Simulation summary

r²SCAN run on BiNb3O9 in P21/m finished: bulk modulus = 117 GPa
r2SCAN+rVV10 run on LaAlGe in I41md finished: bulk modulus = 78 GPa
r²SCAN run on chalcopyrite CdSiAs2 finished: bulk modulus = 68 GPa
GGA-PBEsol run on TaMoN in P4/nmm finished: bulk modulus = 329 GPa
r2SCAN+U run on Mn24Si8O32BrF15 in P1 finished: bulk modulus = 111 GPa
r²SCAN run on Ag5GeO4 in P21/c finished: bulk modulus = 92 GPa
r²SCAN run on YRu3Si2 in P6/mmm finished: bulk modulus = 195 GPa
r2SCAN+rVV10 run on NaAlSe2 in I4/mcm finished: bulk modulus = 35 GPa